First-principles data

PtPd8Sn2, (001) surface slab, slab thickness of about 12 Å, indexed in the ordered cell, Pd atoms nearest the surface replaced with Ni by r²SCAN (remark: doubtful) => work function 4.41 eV
V5Mo3 [P4/mmm], (110)-oriented surface, 4.3 Å thick film by HSE => work function 4.59 eV
SrIrSi [P4/nmm], (100) surface, 10.2 Å film by HSEsol => work function 3.23 eV
VNi2Zn [P4/mmm], (110) surface, 5.4 Å film by HISS => work function 4.34 eV
CoCuAl [P2_1/m], (100)-oriented surface, 7.7 Å thick film by HSE => work function 4.49 eV
MgNi2Al [P4/mmm], (110)-oriented surface, 6.1 Å thick film by r²SCAN => work function 4.39 eV
CrRh4 [I4/m], (110)-oriented surface, 12.6 Å thick film by rVV10 => work function 4.88 eV
Sn3AsTe2, (110) surface slab, slab thickness of about 12 Å, indexed in the ordered cell, Sn atoms nearest the surface replaced with Pb by HSE12s (remark: doubtful: this k-mesh is coarse for a metal) => work function 4.37 eV
LaCu2GaSn [P4/nmm], (100)-oriented surface, 4.4 Å thick film by r²SCAN (remark: doubtful: the cells may differ in a second way, such as a distortion that only some of them made, so their differences needn't come from the stated change) => work function 4.11 eV
SnBiSbTe4, neutral Te antisite on the Sb site in a sheet, 28-atom host supercell by LDA (remark: doubtful) => work function 4.86 eV
TiMoAl4, (001) film, about 12 Å thick ({001} on the underlying tetragonal axes), with Nb for the outermost Ti by MS1 => work function 4.02 eV
MoMn2Al [Fm-3m], (110)-oriented surface, 6.2 Å thick film by GGA-PBEsol => work function 4.84 eV